Simulation summary

K<sub>2</sub>SnSeTe (space group P2<sub>1</sub>/m, #11) / LDA / volume: 36 Å³/atom
SrGeS<sub>2</sub> (space group Pm, #6) / PBEsol / hole mass (harmonic mean over directions): 0.469 m_e / shear modulus (Hill average): 30.45 GPa / Young's modulus (Hill average): 75.67 GPa / Poisson's ratio (Hill average): 0.242 / longitudinal speed of sound in a polycrystal: 4.648 km/s
Ca<sub>2</sub>SnGeSe<sub>4</sub> (space group P2/m, #10) / MS1 / computed band gap: 1.2 eV
BaMg<sub>2</sub>AgIn (space group I4mm, #107) / PBEsol (remark: without LO-TO splitting) / top optical phonon: 213 cm-1